Calculations on BH₂ adsorbed on F-precovered Ir(211) with 12.8 F atoms per nm² (simulation cell of 1.09 nm² in the surface plane) with rev-vdW-DF2 (remark: this method missed its lab check on clean surfaces; a bond is so stretched that an adsorbate may be little more than its pieces; the layer rearranges into a higher form than its reference, and a lower one may exist) yield a formation energy relative to BH₃(g) and H₂(g) of -1.86 eV.
With HSE06 hybrid DFT, we obtain for an N vacancy near the interface of SiO2 on the polar faces of GaN (3.2 Å into the GaN from interface 2, the N face, (000-1), of GaN against SiO2, at a site bonded to 4 Ga, Fermi level at the VBM of GaN, against N2 molecules) (remark: one site in one model; not checked against measurements) a defect formation energy in charge state +1 of 0.82 eV, a defect formation energy in charge state 0 of 3.85 eV and a defect formation energy in charge state -1 of 6.77 eV.
With RPBE//rev-vdW-DF2, we obtain for CHOH adsorbed on a Ru(101̄5) slab already carrying 2.4 Me-amd per nm² (1.69 nm² cell, Me-amd: N,N'-dimethylacetamidinate) (remark: the same calculation in rev-vdW-DF2 missed its lab check on clean surfaces) a formation energy relative to CH₄(g), H₂O(g) and H₂(g) of 2.40 eV.
With rev-vdW-DF2, we obtain for Co(CH3NC(CH3)NCH2)(Me-amd) adsorbed on Co/Si-terminated CoSi2(110) (Me-amd: N,N'-dimethylacetamidinate) (remark: this method missed its lab check) an energy of formation from Co(s), CH₄(g), NH₃(g) and H₂(g) of 7.11 eV.
With RPBE//rev-vdW-DF2, we obtain for CH₂CH₂OH adsorbed on a Rh(111) slab already carrying 2.5 Me-amd per nm² (1.57 nm² cell, Me-amd: N,N'-dimethylacetamidinate) (remark: the same calculation in rev-vdW-DF2 missed its lab check on clean surfaces) a formation energy relative to CH₄(g), H₂O(g) and H₂(g) of 3.36 eV.
With optB88-vdW//rev-vdW-DF2, we obtain for NH adsorbed on the Ru/Si-terminated (110) facet of RuSi with CsCl-type structure at an Si precoverage of 14.4 per nm² (simulation cell of 0.97 nm² in the surface plane) (remark: the same calculation in rev-vdW-DF2 missed its lab check on clean surfaces) a formation energy relative to NH₃(g) and H₂(g) of -0.75 eV and a weakening of adsorption relative to the clean surface (positive if weaker) of -0.62 eV.
Calculations on SiF3 adsorbed on Si-terminated tetragonal WSi2(112) precovered with 14.5 Si per nm² (1.24 nm² cell) with optB88-vdW//rev-vdW-DF2 (remark: the same calculation in rev-vdW-DF2 missed its lab check on clean surfaces; an adsorbed state may be short-lived; the search may have missed a lower arrangement of the layer) yield a formation energy relative to HF(g), SiH₄(g) and H₂(g) of -4.90 eV and a weakening of adsorption relative to the clean surface (positive if weaker) of -0.05 eV.
With optB88-vdW//rev-vdW-DF2, we obtain for AlH2Cp adsorbed on Al/Cu-terminated η2-CuAl(001) (axes b < c < a) (remark: the same calculation in rev-vdW-DF2 missed its lab check) a formation energy (against AlH2Cp(g)) of -2.19 eV and a formation energy relative to Al(s), CH₄(g) and H₂(g) of 4.21 eV.